DFT results

## Ba4ZnIn2 in I4/mmm, No. 139, Al dopant on an In site, 1 in 8
r2SCAN results
unit cell dimension a: 8.468 Å
unit cell dimension c: 8.224 Å
mean dopant–neighbour distance over the 8 closest atoms: 3.602 Å
atomic volume change ΔΩ/Ω0: -0.561 %

## ordered GaP0.6As0.4(100) slab in Imm2, No. 44, 7.8 Å film
HSE06 results
E_vac − E_VBM: 5.7 eV

## 1T-hafnium(IV) selenide in P-3m1, No. 164, Ga dopant on a Hf site, 11.1% Ga
HSE06+D3(BJ) results
theoretical width of the largest electronic gap close to EF: 0.779 eV
theoretical gap between the highest occupied and lowest unoccupied levels: 0.000 eV
lab value: undoped HfSe2 (P-3m1): band gap = 1.13 eV

## HfZr2S3Se3 in Cm, No. 8
HSE06+D3(BJ) results
theoretical minimum vertical band gap: 1.627 eV

## Ce3AlN in Pm-3m, No. 221, Pb dopant on an Al site, 1 in 7
PBEsol results
substitution energy: -0.8 eV

## Hf3TiSe4Te4 in P3m1, No. 156, neutral Te vacancy (site 1 of 4), 36-atom cell, from the pure elements
optB88-vdW results
remark: doubtful: it includes the strain energy of another functional's geometry
formation energy E_f: 1.8 eV

## In4GaAl2P7 in Imm2, No. 44
HSE06 results
theoretical width of the largest electronic gap close to EF: 1.975 eV
theoretical gap between the highest occupied and lowest unoccupied levels: 1.975 eV

## CaIn6Ga in P4/mmm, No. 123, neutral Ga vacancy, 32-atom cell
r2SCAN results
mean radial shift ⟨Δr⟩ of the defect's first neighbours (negative if inward): -0.041 Å
maximum displacement of a host atom from its unrelaxed position: 0.085 Å

## La2IrPd in Fm-3m, No. 225, Ni dopant on an Ir site, 1 in 8
PBEsol results
substitution energy: 0.8 eV

## LiH3N3C3O3Cl in R3m, No. 160, S dopant on a Cl site, 1 in 4
r2SCAN results
theoretical width of the largest electronic gap close to EF: 2.901 eV
theoretical gap between the highest occupied and lowest unoccupied levels: 1.004 eV

## Rb2AgCoCl6(10-10) slab in P-3m1, No. 164, 11.8 Å film
N12-SX results
E_vac − E_VBM: 5.8 eV

## AlGa3NPAs2 in Cm, No. 8
HSE06 results
theoretical E_gap: 1.2 eV

## Sn3Ge5Se2Te6 in Cm, No. 8, neutral Sn vacancy (site 3 of 3), 48-atom cell
HSE06 results
theoretical width of the largest electronic gap close to EF: 0.621 eV
theoretical gap between the highest occupied and lowest unoccupied levels: 0.000 eV

## AsNbO4 in P-1, No. 2, neutral Cu at an interstitial site, 36-atom cell, from the pure elements
r2SCAN+D3(BJ) results
formation energy E_f: 1.9 eV

## IrRhAl2(110) slab in Fm-3m, No. 225, 4.2 Å film
HSE06 results
remark: doubtful: it includes the strain energy of another functional's geometry
surface energy γ: 2.4 J m-2

## TaNiRh in C2, No. 5
PBEsol results
density ρ: 13.65 g cm⁻³
⟨dNN⟩: 2.606 Å
average distance d_avg from Rh to the 12 nearest atoms: 2.743 Å
average distance d_avg from Ni to the 12 nearest atoms: 2.732 Å